Simulation summary

With r2SCAN meta-GGA, we obtain for Zr2ScK3S6 in #12 an electric field gradient Vzz at Sc of -0.51 ×10²¹ V/m², an EFG asymmetry parameter η at the Sc site of 0.04, a magnitude of the Sc quadrupole coupling constant of 2.73 MHz, a highest pure quadrupole resonance frequency of scandium of 0.584 MHz, an electric field gradient Vzz at Zr of -1.03 ×10²¹ V/m² and an EFG asymmetry parameter η at the Zr site of 0.02.
With r2SCAN meta-GGA, we obtain for Hf4Fe3Al16 in P4/mmm an electric field gradient Vzz at Hf of 7.27 ×10²¹ V/m², an EFG asymmetry parameter η at the Hf site of 0.20, a magnitude of the Hf quadrupole coupling constant of 593 MHz and a highest pure quadrupole resonance frequency of hafnium of 126 MHz.
With r2SCAN meta-GGA, we obtain for Zn6Au6Y in #191 an electric field gradient Vzz at Y of 2.70 ×10²¹ V/m², an EFG asymmetry parameter η at the Y site of 0.00, an electric field gradient Vzz at Zn of 2.32 ×10²¹ V/m², an EFG asymmetry parameter η at the Zn site of 0.73, a magnitude of the Zn quadrupole coupling constant of 6.86 MHz and a highest pure quadrupole resonance frequency of zinc of 1.90 MHz.
Calculations on Ba2Pd4Si3 in Cmce with r2SCAN meta-GGA yield an electric field gradient Vzz at Ba of -11.8 ×10²¹ V/m², an EFG asymmetry parameter η at the Ba site of 0.18, a magnitude of the Ba quadrupole coupling constant of 67.3 MHz and a highest pure quadrupole resonance frequency of barium of 33.8 MHz.
With r2SCAN meta-GGA, we obtain for AlAuTa4C2 in #187 an electric field gradient Vzz at Al of -4.44 ×10²¹ V/m², an EFG asymmetry parameter η at the Al site of 0.00, a magnitude of the Al quadrupole coupling constant of 15.7 MHz, a highest pure quadrupole resonance frequency of aluminum of 4.72 MHz, an electric field gradient Vzz at C of 0.11 ×10²¹ V/m² and an EFG asymmetry parameter η at the C site of 0.00.
With r²SCAN+U, we obtain for KMnPaO5 in C2/c an electric field gradient Vzz at K of -3.41 ×10²¹ V/m², an EFG asymmetry parameter η at the K site of 1, a magnitude of the K quadrupole coupling constant of 4.98 MHz, a highest pure quadrupole resonance frequency of potassium of 2.87 MHz, an electric field gradient Vzz at Mn of 1.69 ×10²¹ V/m² and an EFG asymmetry parameter η at the Mn site of 0.55.
With r2SCAN meta-GGA, we obtain for Al2Ni2Si in #59 an electric field gradient Vzz at Si of 3.18 ×10²¹ V/m² and an EFG asymmetry parameter η at the Si site of 0.91.
Calculations on Fe2MnF6 in #136 with r²SCAN+U yield an electric field gradient Vzz at Mn of 3.45 ×10²¹ V/m², an EFG asymmetry parameter η at the Mn site of 0.76, a magnitude of the Mn quadrupole coupling constant of 27.5 MHz, a highest pure quadrupole resonance frequency of manganese of 7.57 MHz, an electric field gradient Vzz at Fe of 17.2 ×10²¹ V/m² and an EFG asymmetry parameter η at the Fe site of 0.28.
With r2SCAN meta-GGA, we obtain for V2Nb3Si3 in #193 an electric field gradient Vzz at Nb of 2.00 ×10²¹ V/m², an EFG asymmetry parameter η at the Nb site of 0.22, a magnitude of the Nb quadrupole coupling constant of 15.5 MHz, a highest pure quadrupole resonance frequency of niobium of 2.57 MHz, an electric field gradient Vzz at V of -4.27 ×10²¹ V/m² and an EFG asymmetry parameter η at the V site of 0.00.
With r²SCAN+rVV10, we obtain for VCuSrTe3 in #11 an electric field gradient Vzz at Sr of 2.88 ×10²¹ V/m², an EFG asymmetry parameter η at the Sr site of 0.67, a magnitude of the Sr quadrupole coupling constant of 21.3 MHz, a highest pure quadrupole resonance frequency of strontium of 3.41 MHz, an electric field gradient Vzz at Cu of 1.27 ×10²¹ V/m² and an EFG asymmetry parameter η at the Cu site of 0.51.
With r2SCAN meta-GGA, we obtain for SrLa5In3 in P-62m an electric field gradient Vzz at Sr of 2.47 ×10²¹ V/m², an EFG asymmetry parameter η at the Sr site of 0.00, a magnitude of the Sr quadrupole coupling constant of 18.2 MHz and a highest pure quadrupole resonance frequency of strontium of 3.04 MHz.
Calculations on TaCuSr2O6 in #12 with r2SCAN meta-GGA yield an electric field gradient Vzz at Sr of 3.30 ×10²¹ V/m², an EFG asymmetry parameter η at the Sr site of 0.96, a magnitude of the Sr quadrupole coupling constant of 24.4 MHz, a highest pure quadrupole resonance frequency of strontium of 3.74 MHz, an electric field gradient Vzz at Cu of -19.5 ×10²¹ V/m² and an EFG asymmetry parameter η at the Cu site of 0.03.